Simulation summary

r2SCAN with semicore states predicts that an O atom (bonded to 4 In at 2.12 to 2.24 Å) in indium gallium oxide (amorphous, 3 In per 1 Ga) (defect-free, quenched sample 2) (remark: such values missed their lab check; a learned potential made the glass) has an electric quadrupole coupling constant C_Q of the O-17 nucleus of -2.31 MHz.